Simulation summary

ωB97M-V/SMD//B3LYP-D4 run on the aqueous cleavage of the Si-N bond of Si(NH2)2(OH)-NHSiH3 (a cluster model of silicon nitride) by NH2OH (by its O), 3 further explicit waters, etchant at 1 mol/L, associative path (remark: this method missed its lab check) finished: electronic energy change from the separated reactants to transition state 3 (hydrogen transfer) = -19.2 kJ/mol